Q: What does PBEsol on HSE06 geometries give for a fluorine-for-nitrogen substitution complexed with a cadmium-for-gallium substitution in GaN (gallium mononitride) (charge 0, spin 1/2, about C1 symmetry, nucleus: N with 3 Ga at 1.89 to 1.91 Å and 1 Cd at 2.16 Å, 3.82 Å from the atom with the most spin) (remark: this charge is never the stable one)?
A: The isotropic ¹⁴N hfcc is 12.1 MHz, the dipolar hyperfine coupling T of ¹⁴N (A∥ = A_iso + 2T) is 1.62 MHz, the ¹⁴N quadrupole coupling constant e²qQ/h is -0.71 MHz and the spin-up minus spin-down electron count in the atom's Voronoi cell is 0.036 electrons.